Calculations on Li substituting for Pt in PtCu3 (space group Pm-3m) (1 in 8) with HSE06 yield a density of states within about 0.4 eV of the Fermi level of 0.238 states/eV per atom.

Calculations on Ti substituting for Nb in NbW5Mo2 (space group I4/mmm) (1 in 4) with HSE06 yield a density of states within about 0.4 eV of the Fermi level of 0.341 states/eV per atom.

Calculations on titanium gallium phosphide (Ti₆Ga₂P) (space group P6̄2m, no. 189) with HSE06 yield a density of states within about 0.4 eV of the Fermi level of 0.610 states/eV per atom.

Calculations on Cu-site Cd in Co₂CuAl₃ intermetallic (space group P4/mmm, no. 123) (1 in every 4 substituted) with PBEsol yield a density of states within about 0.4 eV of the Fermi level of 0.450 states/eV per atom.

With PBEsol, we obtain for Nb-site Sc in MgNbPd₆ intermetallic (space group P4/mmm, no. 123) (1 in every 4 substituted) a density of states within about 0.4 eV of the Fermi level of 0.651 states/eV per atom.

Calculations on Ge-site Sb (next to 2 Ni and 1 Pt) in zirconium platinum nickel germanide (Zr₂PtNiGe₄) (space group Pm, no. 6) (1 in every 16 substituted) with optB86b-vdW yield a density of states within about 0.4 eV of the Fermi level of 0.518 states/eV per atom.

Calculations on scandium cadmium silicide (Sc₆Cd₅Si) (space group Cmmm, no. 65) with r2SCAN+D3(BJ) yield a density of states within about 0.4 eV of the Fermi level of 0.732 states/eV per atom.

With r²SCAN, we obtain for a neutral vacant In site (site 2 of 3) in Rh₅In₇ intermetallic (space group I4mm, no. 107) (supercell size: 36 atoms) a density of states within about 0.4 eV of the Fermi level of 0.564 states/eV per atom.

Calculations on rock-salt indium phosphide (space group Fm3̄m, no. 225) with rSCAN yield a density of states within about 0.4 eV of the Fermi level of 0.454 states/eV per atom.

Calculations on Cu-site Zn (next to 4 Al and 10 Cu) in Ru₂Cu₇Al₃ intermetallic (space group P3m1, no. 156) (dopant: Zn, 14.3%) with LDA yield a density of states within about 0.4 eV of the Fermi level of 0.530 states/eV per atom.

Calculations on Ni-site S (site 2 of 2) in La438 (space group I4/mmm, no. 139) (1 in every 6 substituted) with r²SCAN (remark: doubtful: this method may have relaxed the cell to another structure than the given one) yield a density of states within about 0.4 eV of the Fermi level of 0.119 states/eV per atom, a spin polarisation near the Fermi level of -20.12 %, a net spin moment of the cell of 4.002 μB and a largest spin moment on one atom of 0.894 μB.

Calculations on Ag-site In (next to 5 Ag and 7 Au) in Au₇Ag₅ intermetallic (space group C2/m, no. 12) (1 in every 15 substituted) with r²SCAN (remark: doubtful) yield a density of states within about 0.4 eV of the Fermi level of 0.236 states/eV per atom.

With optB88-vdW, we obtain for Sn-site Bi in Mg₃RuPd₂Sn₃ intermetallic (space group P6̄2m, no. 189) (1 in every 9 substituted) a density of states within about 0.4 eV of the Fermi level of 0.404 states/eV per atom.

With HSE06, we obtain for Hf₂WCr₃ intermetallic (space group R3̄m, no. 166) a density of states within about 0.4 eV of the Fermi level of 0.425 states/eV per atom, a shear modulus (Hill average) of 79.10 GPa, a Young's modulus (Hill average) of 211.5 GPa, an elastic constant C11 of 325.9 GPa, an elastic constant C12 of 169.3 GPa and an elastic constant C13 of 149.4 GPa.

Calculations on a neutral vacant Pt site in Co₂PtNi intermetallic (space group P4/mmm, no. 123) (supercell size: 32 atoms) with PBEsol yield a density of states within about 0.4 eV of the Fermi level of 1.192 states/eV per atom, a spin polarisation near the Fermi level of -62.65 %, a net spin moment of the cell of 36.76 μB and a largest spin moment on one atom of 1.846 μB.

Calculations on Ni-site Te in lanthanum nickel oxide (LaNiO₃) (space group R3̄c, no. 167) (dopant: Te, 7.14%) with PBEsol yield a density of states within about 0.4 eV of the Fermi level of 0.352 states/eV per atom, a net spin moment of the cell of 0.001 μB and a largest spin moment on one atom of 0.000 μB.